Calculated properties

Q: What does PBEsol on r²SCAN+rVV10 geometries give for perovskite BaZrO3 with 1 Al for Zr and 1 Ta for Zr in 8 formula units (lowest arrangement found, stress-free, space group Pm-3m, pseudocubic axes a ≤ b ≤ c) (remark: not checked against measurements)?
A: The site-averaged aa component of the Al Born effective charge tensor is 3.69 e, the average Born effective charge of Al along the b axis is 3.69 e, the mean Al Born charge Z* parallel to the c axis is 3.69 e, the site-averaged aa component of the Ta Born effective charge tensor is 7.46 e, the average Born effective charge of Ta along the b axis is 7.46 e and the mean Ta Born charge Z* parallel to the c axis is 7.46 e.